| Compound | Symmetry | Method | Result |
|---|---|---|---|
| SnInAg | P3m1, no. 156 | revPBE | density of states within about 0.2 eV of the Fermi energy 0.438 states/eV per atom; average v_F 9.710 10⁵ m/s |
| SiC | Cm, no. 8 | GGA-PBEsol | density of states within about 0.2 eV of the Fermi energy 0.225 states/eV per atom |